| crystal | system | theory | remark | result |
|---|---|---|---|---|
| gaseous InCl2(OCH2CF3) | name: dichloro(2,2,2-trifluoroethoxo)indium | ωB97M-V without VV10//ωB97X-D3(BJ) | - | permanent dipole moment (PDM) 1.76 D |
| isolated Li⁰–Mo⁰ atom pair | sign convention: + for a positive Mo end, state: lowest found | scalar-relativistic r²SCAN | - | electric dipole moment at an internuclear distance of 2.4 Å -1.80 D |
| gaseous Sc(SiBrCl2)Br2 | - | ωB97X-D3(BJ) | - | electric dipole magnitude 1.51 D |
| isolated Co⁰–Cs⁰ atom pair | sign convention: + for a positive Cs end, state: lowest found | scalar-relativistic r²SCAN | - | electric dipole moment at an internuclear distance of 1.3 Å -0.51 D; electric dipole moment at an internuclear distance of 1.4 Å -0.39 D; electric dipole moment at an internuclear distance of 1.5 Å -0.14 D; electric dipole moment at an internuclear distance of 1.6 Å 0.22 D; electric dipole moment at an internuclear distance of 1.8 Å 5.15 D; electric dipole moment at an internuclear distance of 2 Å 5.75 D |
| an isolated pair of neutral H and Cu atoms | lowest electronic state found, positive if the Cu end is positive | scalar-relativistic r²SCAN | - | electric dipole moment at an internuclear distance of 0.6 Å 1.25 D; electric dipole moment at an internuclear distance of 0.7 Å 1.40 D; electric dipole moment at an internuclear distance of 0.8 Å 1.56 D; electric dipole moment at an internuclear distance of 0.9 Å 1.71 D; electric dipole moment at an internuclear distance of 1 Å 1.85 D; electric dipole moment at an internuclear distance of 1.1 Å 1.97 D |
| gaseous NbF5, the monomer of Nb4F20 | from the crystal with space group C2/m, 1 formula unit per primitive cell | rev-vdW-DF2 | - | magnitude of the molecular dipole 0.00 D; lowest normal-mode frequency (harmonic) 96 1/cm |
| gaseous AlBr2I | - | PBE0-D3(BJ) | - | static dipole moment 0.35 D; HOMO energy (E$_{HOMO}$) -8.10 eV; calculated frontier orbital energy gap 6.31 eV; zero-point energy 8.9 kJ mol⁻¹; standard absolute entropy, 298 K 361 J/(mol K) |
| isolated He⁰–Ag⁰ atom pair | sign convention: + for a positive Ag end, state: lowest found | scalar-relativistic r²SCAN | - | electric dipole moment at an internuclear distance of 2.2 Å -1.16 D; electric dipole moment at an internuclear distance of 2.4 Å -0.87 D; electric dipole moment at an internuclear distance of 2.6 Å -0.64 D; electric dipole moment at an internuclear distance of 2.8 Å -0.46 D |
| gaseous WH(BH2O)Cl4 | - | ωB97X-D3(BJ) | a species has a lower, rearranged form | electric dipole magnitude 2.28 D |
| gaseous InC12H27O3, the monomer of In2(OtBu)6 | from the crystal with space group P-1, 1 formula unit per primitive cell, an ordered model of a disordered crystal | rev-vdW-DF2 | - | magnitude of the molecular dipole 0.00 D; lowest normal-mode frequency (harmonic) 18 1/cm |
| gaseous WO3 | - | PBE0-D3(BJ) | - | static dipole moment 5.62 D; HOMO energy (E$_{HOMO}$) -8.93 eV; calculated frontier orbital energy gap 4.00 eV; zero-point energy 23.9 kJ mol⁻¹; standard absolute entropy, 298 K 289 J/(mol K) |
| gaseous ReO2F2 | name: difluorodioxorhenium | ωB97M-V without VV10//ωB97X-D3(BJ) | - | permanent dipole moment (PDM) 0.43 D |
| gaseous CuCl(SMe2) | name: chloro(dimethyl sulfide)copper | ωB97M-V without VV10//ωB97X-D3(BJ) | - | permanent dipole moment (PDM) 8.54 D |
| gaseous PbOCl | name: chlorooxolead | ωB97M-V without VV10//ωB97X-D3(BJ) | - | permanent dipole moment (PDM) 4.51 D |
| isolated As⁰–La⁰ atom pair | sign convention: + for a positive La end, state: lowest found | scalar-relativistic r²SCAN | - | electric dipole moment at an internuclear distance of 0.3 Å -1.57 D; electric dipole moment at an internuclear distance of 0.35 Å -1.68 D; electric dipole moment at an internuclear distance of 0.4 Å -0.09 D; electric dipole moment at an internuclear distance of 0.45 Å -1.41 D; electric dipole moment at an internuclear distance of 0.5 Å 0.48 D; electric dipole moment at an internuclear distance of 0.6 Å 1.53 D |
| an isolated pair of neutral He and Ca atoms | lowest electronic state found, positive if the Ca end is positive | scalar-relativistic r²SCAN | - | electric dipole moment at an internuclear distance of 2 Å -2.48 D; electric dipole moment at an internuclear distance of 2.2 Å -2.41 D; electric dipole moment at an internuclear distance of 2.4 Å -2.18 D; electric dipole moment at an internuclear distance of 2.6 Å -1.87 D; electric dipole moment at an internuclear distance of 2.8 Å -1.53 D; electric dipole moment at an internuclear distance of 3 Å -1.21 D |
| gaseous MoCl3(NMe2)2 | - | PBE0-D3(BJ) | - | dipole moment of the molecule, μ 5.96 D; E(HOMO) -6.58 eV; calculated E$_{LUMO}$ − E$_{HOMO}$ 3.15 eV; ZPE 441.5 kJ mol⁻¹; S⦵(298 K) 540 J/(mol K); strongest infrared absorption peak, harmonic wavenumber 3022 1/cm |
| gaseous Fe(allyl) | name: (allyl)iron | ωB97M-V without VV10//ωB97X-D3(BJ) | a ground state's spin is unsure | permanent dipole moment (PDM) 1.07 D |
| gaseous SnH2(NMe2) | name: (dimethylamido)dihydridotin | ωB97M-V without VV10//ωB97X-D3(BJ) | - | permanent dipole moment (PDM) 1.05 D |
| isolated Cl⁰–Pt⁰ atom pair | sign convention: + for a positive Pt end, state: lowest found | scalar-relativistic r²SCAN | - | electric dipole moment at an internuclear distance of 0.7 Å -1.10 D; electric dipole moment at an internuclear distance of 0.8 Å 0.47 D; electric dipole moment at an internuclear distance of 0.9 Å 1.19 D; electric dipole moment at an internuclear distance of 1 Å 0.30 D; electric dipole moment at an internuclear distance of 1.1 Å 0.94 D; electric dipole moment at an internuclear distance of 1.2 Å 1.23 D |
| an isolated pair of neutral Mg and As atoms | lowest electronic state found, positive if the As end is positive | scalar-relativistic r²SCAN | - | electric dipole moment at an internuclear distance of 1.8 Å -4.10 D; electric dipole moment at an internuclear distance of 2 Å -4.65 D; electric dipole moment at an internuclear distance of 2.2 Å -4.94 D; electric dipole moment at an internuclear distance of 2.4 Å -1.30 D |
| gaseous SnCl2Br | name: bromodichlorotin | ωB97M-V without VV10//ωB97X-D3(BJ) | - | permanent dipole moment (PDM) 1.93 D |
| gaseous Y2(C2H12B2N)6 (C2H12B2N has SMILES [BH3-][N+]([BH3-])(C)C) | from the crystal with space group Pna21, 4 formula units per primitive cell | rev-vdW-DF2 | - | magnitude of the molecular dipole 0.00 D; average yttrium–boron bond length 2.725 Å |
| gaseous In(OAc) | name: (acetato)indium | ωB97M-V without VV10//ωB97X-D3(BJ) | - | permanent dipole moment (PDM) 0.55 D |
| gaseous AlCl3(AsH3) | - | PBE0-D3(BJ) | - | dipole moment of the molecule, μ 5.23 D; E(HOMO) -8.71 eV; calculated E$_{LUMO}$ − E$_{HOMO}$ 7.59 eV; ZPE 77.2 kJ mol⁻¹; S⦵(298 K) 399 J/(mol K); strongest infrared absorption peak, harmonic wavenumber 575 1/cm |
| gaseous Si(OH)(OtBu)3 | - | PBE0-D3(BJ) | - | dipole moment of the molecule, μ 0.44 D; E(HOMO) -7.74 eV; calculated E$_{LUMO}$ − E$_{HOMO}$ 7.48 eV; ZPE 1038.4 kJ mol⁻¹; S⦵(298 K) 638 J/(mol K); strongest infrared absorption peak, harmonic wavenumber 1099 1/cm |
| an isolated pair of neutral Sb and Bi atoms | lowest electronic state found, positive if the Bi end is positive | scalar-relativistic r²SCAN | - | electric dipole moment at an internuclear distance of 0.9 Å -0.57 D; electric dipole moment at an internuclear distance of 1 Å -0.31 D; electric dipole moment at an internuclear distance of 1.1 Å -0.18 D; electric dipole moment at an internuclear distance of 1.2 Å -0.03 D; electric dipole moment at an internuclear distance of 1.3 Å 0.06 D; electric dipole moment at an internuclear distance of 1.4 Å 0.10 D |
| gaseous TiH(NEt2)3 | - | PBE0-D3(BJ) | - | dipole moment of the molecule, μ 2.05 D; E(HOMO) -6.22 eV; calculated E$_{LUMO}$ − E$_{HOMO}$ 5.79 eV; ZPE 1108.0 kJ mol⁻¹; S⦵(298 K) 666 J/(mol K); strongest infrared absorption peak, harmonic wavenumber 1621 1/cm |
| gaseous SiH3(OAc) | - | PBE0-D3(BJ) | - | dipole moment of the molecule, μ 1.82 D; E(HOMO) -8.30 eV; calculated E$_{LUMO}$ − E$_{HOMO}$ 7.99 eV; ZPE 202.5 kJ mol⁻¹; S⦵(298 K) 335 J/(mol K); strongest infrared absorption peak, harmonic wavenumber 937 1/cm |
| gaseous YCp2(iBu) | - | PBE0-D3(BJ) | - | dipole moment of the molecule, μ 0.59 D; E(HOMO) -5.66 eV; calculated E$_{LUMO}$ − E$_{HOMO}$ 4.57 eV; ZPE 753.7 kJ mol⁻¹; S⦵(298 K) 523 J/(mol K); strongest infrared absorption peak, harmonic wavenumber 790 1/cm |
| gaseous Ti(iPr)Cl3 | - | PBE0-D3(BJ) | - | dipole moment of the molecule, μ 2.52 D; E(HOMO) -7.83 eV; calculated E$_{LUMO}$ − E$_{HOMO}$ 4.96 eV; ZPE 252.7 kJ mol⁻¹; S⦵(298 K) 439 J/(mol K); strongest infrared absorption peak, harmonic wavenumber 499 1/cm |
| isolated He⁰–Ta⁰ atom pair | sign convention: + for a positive Ta end, state: lowest found | scalar-relativistic r²SCAN | - | electric dipole moment at an internuclear distance of 0.35 Å 0.30 D; electric dipole moment at an internuclear distance of 0.4 Å 0.27 D; electric dipole moment at an internuclear distance of 0.45 Å 0.77 D; electric dipole moment at an internuclear distance of 0.5 Å 0.93 D; electric dipole moment at an internuclear distance of 0.6 Å 1.25 D; electric dipole moment at an internuclear distance of 0.7 Å 1.47 D |